Calculated properties

loss of one H atom from adsorbed SiHCl3 to the surface, forming SiCl3* and H*, on Si-terminated TiSi2 (C54) (111)
functional: RPBE//rev-vdW-DF2
remark: not checked against measurements; an adsorbed state has a lower form, perhaps behind a barrier; a pose with a barely broken bond is lower
reaction energy (each species adsorbed separately): -0.29 eV

WF5(NCO)(g) dissociating to WF5(g) and NCO(g)
functional: ωB97M-V//ωB97X-D3(BJ)
remark: not checked against measurements
bond dissociation energy at 0 K: 3.55 eV

gas-phase reaction AlMe2(OiPr) + NH3 → AlMe2(NH2) + iPrOH
functional: r2SCAN-D4//PBE0-D3(BJ)
remark: not checked against measurements
reaction enthalpy at 298 K: 44.7 kJ/mol

pristine Ir(111) surface, reaction Ni(CO)4 → Ni(CO)3* + CO* (dissociative adsorption), 1.02 nm² slab cell
functional: r2SCAN+rVV10
Ni-C distance at the transition state (a bond that the reaction breaks): 2.62 Å
lower bound on the transition state's imaginary frequency: 30 cm-1

gas-phase dissociative electron attachment e⁻ + AlCl2(hfac) → AlCl2⁻ + hfac, hfac: hexafluoroacetylacetonato
functional: r2SCAN-D4//ωB97X-D3(BJ)
remark: not checked against measurements
thermochemical threshold energy at 0 K: 3.71 eV

Ru (space group P63/mmc), jump of one solute Pd atom into a neighboring Ru vacancy, 2.7 Å jump with fractional vector 1, 1, 0
functional: r2SCAN + a wind-force scattering model
remark: this method missed its lab check; its sign is often wrong in transition metals
electron-wind coefficient K, the wind's effective charge times the resistivity (negative if pushed along the electron flow) (current along the jump): -35 μΩ cm

zirconium dioxide (ZrO2) (space group Pca2_1), point defect Si_Zr
functional: DFT (r2SCAN)
remark: this charge state isn't settled
Bader charge of the Si atom (defect charge +4): 3.31 e
Bader charge of the Si atom (defect charge +2): 3.29 e

reaction cyclo[C(CCH2)CCHCHCH]* → cyclo[CCCHCHCH]* + CH2C* on Ru/Si-terminated CsCl-type RuSi(110)
functional: RPBE//rev-vdW-DF2
remark: not checked against measurements
reaction energy (each species adsorbed separately): 0.78 eV

initially bare α-MoO3(010), after replacing 3.1 O per nm² by 2 F each, 1.29 nm² cell
functional: r2SCAN+rVV10
remark: a rebuilt layer, which a real surface needn't reach; from a provisional projection; the slab may be too thin
mean F-Mo ICOHP (added F bonded to 1 Mo): -5.99 eV
mean F-Mo bond order ICOBI (added F bonded to 1 Mo): 0.77

Li3Pd (space group Fm-3m), r2SCAN structure
functional: HSE06 + Boltzmann transport with a constant mean free path
remark: not checked against measurements
transverse orbital magnetoresistance Δρ/ρ (averaged over three axes, with field times mean free path at 100 T nm): 1.5 %
transverse orbital magnetoresistance Δρ/ρ (averaged over three axes, with field times mean free path at 1000 T nm): 23 %
longitudinal orbital magnetoresistance Δρ/ρ (averaged over three axes, with field times mean free path at 100 T nm): 0.33 %
longitudinal orbital magnetoresistance Δρ/ρ (averaged over three axes, with field times mean free path at 1000 T nm): 4.6 %

one calcium atom on free-standing monolayer 1H-MoS2 with a vacancy of one molybdenum and all its six sulfur neighbours
functional: r2SCAN+rVV10
remark: not checked against measurements; the empty opening is metastable; leaving the opening costs more
barrier to pass through the sheet from where it lands: 0.81 eV

reaction ClO2(g) + e⁻ → ClO⁺(g) + O(g) + 2e⁻
functional: CCSD(T)//ωB97X-D3(BJ)
remark: not checked against measurements
thermochemical threshold energy at 0 K: 13.22 eV

CHF3(ads) on bare monoclinic-phase HfO2(-111), 0.76 intact molecules per nm²
functional: r2SCAN+rVV10
remark: not checked against measurements
adsorption energy (negative if bound): -0.76 eV

glassy InGaZnO4, O atom (bonded to 3 In; 3.23 Å from the defect) at an O vacancy holding one H (charge +1; as H on metal; the missing O was bonded to 1 In, 1 Ga and 1 Zn; nearest metals Ga at 2.0 Å, Zn at 2.0 Å, In at 2.5 Å, Zn at 3.2 Å and In at 3.4 Å)
functional: LAK on r2SCAN geometries
remark: such values missed their lab check; a learned potential made the glass
quadrupole coupling C_Q of ¹⁷O: 4.66 MHz

nickel monoaluminide (NiAl) (space group Pm-3m), vacancy-mediated migration of Ag, Al-site substitutional–vacancy pair, vacancy also on the Al site
functional: PBEsol on r2SCAN geometries
remark: the same calculation in r2SCAN missed its lab check
activation energy of diffusion at a fixed vacancy concentration: 2.13 eV

gas-phase reaction Ga(CF3)Cl2 → GaCl2 + CF3
functional: ωB97M-V//PBE0-D3(BJ)
remark: not checked against measurements
bond dissociation enthalpy at 298 K: 280.3 kJ/mol
Gibbs energy of reaction at 298 K and 1 bar: 232 kJ/mol
Gibbs energy of reaction at 500 K and 1 bar: 198 kJ/mol
Gibbs energy of reaction at 700 K and 1 bar: 165 kJ/mol

one W atom on free-standing monolayer 1H-WSe2 with one W vacancy, where it lands from above
functional: r2SCAN+rVV10
Bader charge of W: 1.18 e
Hirshfeld moment of W: 0.00 μB
net spin moment: 0 μB
shortest W-Se distance: 2.53 Å
shortest W-W distance: 3.30 Å

borophosphosilicate glass with three B and two P to 14 Si (modelled as Si28B6P4O75), reaction Si-O + HF → Si-F + H-O of one molecule with one Si-O bond, at one 1.6 Å bond picked for a low transition state, with the attacked Si bonded to 4 O, and the leaving O to 2 Si at an angle of 138° to the bond
functional: PBE0-D3(BJ) on r2SCAN+rVV10 geometries
remark: the glass is a bond-switching model; the highest of 2 saddles
calculated gap of the cell at Γ (at the transition state): 7.68 eV

V_Si near the interface of Si0.75Ge0.25 grown pseudomorphically on Si(001), 3.4 Å deep in Si0.75Ge0.25, measured from interface 1, 4-fold coordinated by Si
functional: DFT (r2SCAN)
remark: one site in one model; shallow levels aren't counted; a nearby site is lower; a lower state of another sort isn't counted
stable charge with the Fermi level at the VBM of Si0.75Ge0.25: 0.00 e
stable charge with the Fermi level at the CBM of Si0.75Ge0.25: -2 e

wurtzite-structure GaN with an overall cation-site Sc fraction of 25% and the dopants filling adjacent cation layers along c in turn, fully relaxed Ga36Sc12N48 supercell
functional: hybrid DFT (HSE06)
remark: not checked against measurements
electromechanical coupling kt²: 2.0 %

gas-phase reaction ZnH(NEt2) → ZnH + NEt2
functional: a collision-limit estimate on ωB97M-V//PBE0-D3(BJ)
remark: not checked against measurements; unsure, as CCSD(T) disagrees
log10 of an upper bound on the high-pressure rate constant in s⁻¹ (200 °C): -14.5
log10 of an upper bound on the high-pressure rate constant in s⁻¹ (300 °C): -8.8
log10 of an upper bound on the high-pressure rate constant in s⁻¹ (400 °C): -4.8

Ni(CH2CHCH2)2(g) + 2 SiH3N(CH3)2(g) → NiSi2(s) + 2 CH3NCH2(g) + 3 C2H2(g) + 6 H2(g)
functional: r2SCAN+rVV10//rev-vdW-DF2
remark: this method missed its lab check, putting depositions too far uphill
electronic reaction energy: 8.50 eV
reaction free energy with each gas at 1 bar (200 °C): 2.42 eV
reaction free energy with each gas at 1 bar (300 °C): 1.38 eV
reaction free energy with each gas at 1 bar (400 °C): 0.32 eV

*MoF6 → *MoF5 + *F on t-MoSi2(112) (tetragonal phase, Si-terminated)
functional: harmonic transition-state theory on r2SCAN+rVV10//rev-vdW-DF2
remark: the same calculation in rev-vdW-DF2 missed its lab check on barriers; the saddle is mainly another motion than the bond's breaking
log10 of the forward rate constant in s⁻¹ (200 °C): 8.1
log10 of the forward rate constant in s⁻¹ (300 °C): 8.9
log10 of the forward rate constant in s⁻¹ (400 °C): 9.5
log10 of the backward rate constant in s⁻¹ (300 °C, per site at unit coverages): -2.7
log10 of the reaction probability per collision from the gas (300 °C): 0.0

Ge(110) covered with hydrogen except at the reacting site, band of the symmetric Si-H stretch of SiH3 bonded to Ge (one mode per cell) at the reacting site after the step SiH4(g) → SiH3* + H* (at two bonded surface atoms (bare Ge and bare Ge)), lateral cell size 1.4 nm²
functional: DFT (PBEsol)
remark: the product may have lower forms
mean length of the stretching bonds: 1.501 Å

electron-impact fragmentation of SnH2Br gas into the cation SnHBr⁺ and the atomic anion H⁻
functional: B2GP-PLYP-D3(BJ)//ωB97X-D3(BJ)
remark: not checked against measurements
thermochemical threshold energy at 0 K: 9.88 eV

bare Mo(110) surface, C atom (in C5H4; bonded to H and 2 C, and to Mo of the surface; one of 2 alike) of the adsorbed product of the step C5H5* → C5H4* + H* (earlier: Cp is adsorbed alone), adsorbate coverage of 0.89 per nm²
functional: r2SCAN ΔSCF on r2SCAN+rVV10 geometries
remark: its lab check passed, but had no case like this; the product may have lower forms
core-level C 1s binding energy (from the Fermi level, calibrated to one measured line): 284.64 eV

tantalum(V) nitride (Ta3N5) (space group Cmcm), point defect Si_Ta, 8f Wyckoff site, 6 N neighbours at a mean 2.09 Å, Δμ_Si = -1.62 eV, Δμ_Ta = -1.68 eV
functional: r2SCAN with HSE06 band edges
remark: not checked against measurements
formation energy with Fermi level at valence band top (charge +3): 0.18 eV
formation energy with Fermi level at valence band top (charge +2): 1.21 eV
formation energy with Fermi level at valence band top (charge +1): 2.53 eV
formation energy with Fermi level at valence band top (charge -1): 4.06 eV
formation energy with Fermi level in mid gap: 2.93 eV

O-vacancy defect near the interface of an amorphous Hf0.5Zr0.5O2 film on amorphous SiO2, interface 1, depth 5.6 Å into a-Hf0.5Zr0.5O2, 3 zirconium neighbors
functional: DFT (r2SCAN)
remark: one site in one model; the glass itself may hold the carrier; the same calculation in HSE06 missed its lab check
transition level above valence band of amorphous Hf0.5Zr0.5O2 (+1/0): 3.62 eV

sublimation 1/2 Zn2(C10H24N3O)2(Et)2(s) → ZnC12H29N3O(g) (C10H24N3O has SMILES CN(C)CC([O-])(CN(C)C)CN(C)C), crystal of discrete molecules packed in P-1, 1 f.u. in the primitive cell
functional: rev-vdW-DF2
remark: this method missed its lab check on differences between like compounds; probably too high, as the crystal has no thermal expansion or disorder
sublimation entropy at 298 K and 1 bar: 249 J/(mol K)

alpha-quartz silicon dioxide (space group P3_221), O_i–O_i center, charge +1, C1 but nearly C2 symmetry, local vibrational mode: the only one, mainly a stretch of O-O
functional: RPBE at r2SCAN's lattice
remark: its lab check passed, but had no case like this
harmonic wavenumber: 1633 cm-1

antiparallel bilayer of InSe in AbbA BaaB stacking, stacking written from the bottom layer up, anion sites capitalized
functional: rev-vdW-DF2
remark: not checked against measurements
interlayer shear mode of rigid layers: 11.6 cm-1
interlayer breathing mode of rigid layers: 23.8 cm-1

bare Pt(111), HfCl4 adsorbed on a full inhibitor layer of (dimethylamino)trimethylsilane (bound by SiMe3(NMe2) → SiC5H14N* + ½ H2; 1.8 per nm²), 1.67 nm² cell
functional: optB88-vdW//r2SCAN+rVV10
remark: not checked against measurements; it binds more strongly between the inhibitors
molecular adsorption energy (negative if bound): -0.60 eV